DFT results

We ran PBE+D3 on the (010) surface of Al2PAs (Cm) (4.0 Å film) (remark: doubtful: it includes the strain energy of another functional's geometry) and found that its γ<sub>surf</sub> is 0.84 J/m^2. When a (0001) slab of Li<sub>2</sub>MnO<sub>2</sub> (P-3m1) (15.7 Å thick) is calculated with PW91, the net magnetic moment μ is 1.00 Bohr magnetons per atom. When Ga substituting for W (site 2 of 4) in W4Se5Te3 (P3m1) (1 in 12) is calculated with GGA-PBE (remark: doubtful: it includes the strain energy of another functional's geometry), the energy of substitution is 2.38 eV. When a neutral La vacancy in pyrochlore La2Ti2O7 (Fd-3m) (44-atom cell) is calculated with r2SCAN meta-GGA (remark: doubtful: the moment doesn't fit the electron count, so bands are partly filled on this k-mesh), the net spin magnetic moment per cell is 2.892 μ_B and the largest on-site spin moment is 0.498 μ_B.